Calculated properties

At the scalar-relativistic ωB97M-V level, a free pair of neutral oxygen and zinc atoms (lowest electronic state found, relative to the separate atoms) (remark: not checked against measurements) shows a V(r = 0.4 Å) of 927.0 eV, a V(r = 0.45 Å) of 646.4 eV, a V(r = 0.5 Å) of 460.5 eV, a V(r = 0.6 Å) of 248.6 eV, a V(r = 0.7 Å) of 143.2 eV and a V(r = 0.8 Å) of 85.29 eV.

According to ωB97M-V//ωB97X-D3(BJ), the gas-phase ion-pair formation e⁻ + SiF3(dmp) → SiF2(dmp)⁺ + F⁻ + e⁻ (dmp: 3-dimethylaminopropyl) (remark: not checked against measurements) has a reaction threshold energy from thermochemistry at 0 K of 7.91 eV.

According to r2SCAN-D4//PBE0-D3(BJ), the gas-phase reaction Si(CH2Ph)(NMe2)3 → Si(NMe2)3 + CH2Ph has a BDE at 298 K of 296.5 kJ mol⁻¹.

According to transition-state theory on rev-vdW-DF2//r2SCAN+rVV10, the reaction Mo(PhEt)2 → Mo(PhEt)* + PhEt (Mo(PhEt)2 = bis(ethylbenzene)molybdenum) at a full inhibitor layer of butanal (bound by butanal → C4H8O*; 0.9 per nm²) on amorphous Si3N4 with 4.3×10¹⁴ cm⁻² NH2 and 4.3×10¹⁴ cm⁻² NH (1.16 nm² cell, gas at 10 Pa) (remark: not checked against measurements; from a constrained structure, not a true saddle; its edge-sharing tetrahedra may be unusually reactive; one patch of a glass that a learned potential made; the slab has a lower form; with estimated vibrations) has a decadic logarithm of the reaction probability per incident molecule at 250 °C of -14.7.